Computed values

A nearest-neighbor Zn_Si–Cuᵢ pair in diamond cubic Si (space group Fd-3m) (charge 0, spin 1/2, about Cs symmetry, nucleus: Si with 4 Si at 2.36 to 2.37 Å, 3.82 Å from the atom with the most spin, mean of 2 alike) was studied in r2SCAN on HSE06 geometries (remark: the isotropic part lacks core polarization), where its isotropic hyperfine interaction with the ²⁹Si nucleus equals -14.5 MHz and its silicon-29 dipolar hyperfine coupling constant (A∥ − A_iso)/2 equals -3.91 MHz.